Calculated properties

Task: estimate the GGA-PBEsol result for Al2PSb in R3m (+1.2% shear strain between [1-100] and [11-20]).
Answer: lowest zone-centre optic mode frequency (negative when imaginary) 70.21 1/cm

Q: What does PET-OMat-S (machine-learned potential) give for TiRu3Al2 in P-3m1?
A: The average volume per atom is 13.9 Å^3/atom.